[ωB97M-V//PBE0-D3(BJ)] gas-phase reaction [ZnCl(OAc)]2 → 2 ZnCl(OAc) (remark: not checked against measurements): ΔG_rxn at 500 K and 1 bar = 21 kJ/mol, ΔG_rxn at 700 K and 1 bar = -17 kJ/mol